We ran r2SCAN on Ba3Cu4As4 in C2/m and found that its ρ_ph(300 K) along the best-conducting direction (r2SCAN, SOC-corrected where applicable) is 21.47 μΩ-cm.
When NiRhBe₂ in Fm-3m is calculated with r2SCAN, the ρ_ph(300 K) along the best-conducting direction (r2SCAN, SOC-corrected where applicable) is 3.80 μΩ-cm.
We ran r2SCAN on Zn₄Al in R-3m and found that its ρ_ph(300 K) along the best-conducting direction (r2SCAN, SOC-corrected where applicable) is 4.53 μΩ-cm.
We ran r2SCAN on TiMoB₂ in Amm2 and found that its ρ_ph(300 K) along the best-conducting direction (r2SCAN, SOC-corrected where applicable) is 11.84 μΩ-cm.
We ran r2SCAN on YAl2 in Fd-3m and found that its ρ_ph(300 K) along the best-conducting direction (r2SCAN, SOC-corrected where applicable) is 28.42 μΩ-cm.
We ran r2SCAN on Ba₂Al₃Si in Pmm2 and found that its ρ_ph(300 K) along the best-conducting direction (r2SCAN, SOC-corrected where applicable) is 73.51 μΩ-cm.
We ran r2SCAN on BaCaAg3 in Cmcm and found that its ρ_ph(300 K) along the best-conducting direction (r2SCAN, SOC-corrected where applicable) is 13.89 μΩ-cm.
We ran r2SCAN on Y₂Sc₂O in P4/mmm and found that its ρ_ph(300 K) along the best-conducting direction (r2SCAN, SOC-corrected where applicable) is 47.74 μΩ-cm.